First-principles data

bare RuAl(110), surface Ru atom (bonded to 6 Al and 4 Ru, and to Cl and W of the adsorbate; 0.2 Å above the adsorbate-free surface's top heavy atom; one of 2 alike) beside reacted WOCl4 (split into Cl3OW (on Al and Ru) and Cl (on Al and Ru)), coverage 1.00 per nm²
functional: PBEsol ΔSCF on r2SCAN+rVV10 geometries
remark: its lab check passed, but had no case like this; other products may be lower
Ru 3d5/2 BE shift from the substrate signal: 0.48 eV